Q: What does PBEsol give for the (110) surface of NbW3Mo2 (P4/mmm) (8.9 Å film)?
A: The density of states within about 0.2 eV of the Fermi level is 0.686 states/eV per atom.

Task: estimate the HSE06 result for the (100) BaCuAlSi2 surface (I-4m2) (slab thickness = 4.3 Å).
Answer: density of states within about 0.2 eV of the Fermi level 0.369 states/eV per atom

Task: estimate the vdW-DF3-opt1 result for the (110) Au3Sn2Sb2 surface (C2/m) (slab thickness = 8.1 Å).
Answer: density of states within about 0.2 eV of the Fermi level 0.445 states/eV per atom

Q: What does r²SCAN+SOC give for the (010) Ti5Nb surface (Amm2) (slab thickness = 9.8 Å)?
A: The density of states within about 0.2 eV of the Fermi level is 1.267 states/eV per atom.

Q: What does HSE06 give for the (10-10) Sc3Rh4Cu surface (R-3m) (slab thickness = 6.4 Å)?
A: The density of states within about 0.2 eV of the Fermi level is 0.360 states/eV per atom.

Q: What does PBEsol give for the (100) Hf3Si surface (I4/mmm) (slab thickness = 4.1 Å)?
A: The density of states within about 0.2 eV of the Fermi level is 1.236 states/eV per atom.

Task: estimate the r2SCAN result for a (10-10)-oriented film of ZrNiAuAl (≈11 Å thick, Au → Zn substitution at the outermost Au sites).
Answer: density of states within about 0.2 eV of the Fermi level 0.526 states/eV per atom

Q: What does r2SCAN give for the (001) surface of CoCu2Al4 (C2/m) (8.0 Å film)?
A: The density of states within about 0.2 eV of the Fermi level is 0.457 states/eV per atom.

Q: What does r2SCAN give for the (101) surface of NbIr (P4/mmm) (9.1 Å film) (remark: doubtful: the cells may differ in a second way, such as a distortion that only some of them made, so their differences needn't come from the stated change)?
A: The density of states within about 0.2 eV of the Fermi level is 0.833 states/eV per atom.

Task: estimate the PBEsol result for CrCo5Ga4 (P4/mmm).
Answer: density of states within about 0.2 eV of the Fermi level 0.621 states/eV per atom, spin polarisation near the Fermi level 51.58 %, shear modulus (Hill average) 80.37 GPa, Young's modulus (Hill average) 213.3 GPa, elastic constant C11 273.8 GPa and elastic constant C12 162.2 GPa

Q: What does PBEsol give for the (100) LaNiGeN surface (P4/nmm) (slab thickness = 3.8 Å)?
A: The density of states within about 0.2 eV of the Fermi level is 0.253 states/eV per atom.

Task: estimate the optB88-vdW result for a (110)-oriented film of Zr3Ag5 (≈7 Å thick, Ag → Zn substitution at the outermost Ag sites).
Answer: density of states within about 0.2 eV of the Fermi level 0.826 states/eV per atom